Calculated properties

monoclinic Sb₃AsS₂Se₄ (No. 8) | r2SCAN+D3(BJ) (remark: doubtful: the cell and its end members may not have kept one structure) | enthalpy of mixing ΔH_mix from the R-3m end members Sb₂SSe₂ and As₂SSe₂ 8.505 meV/atom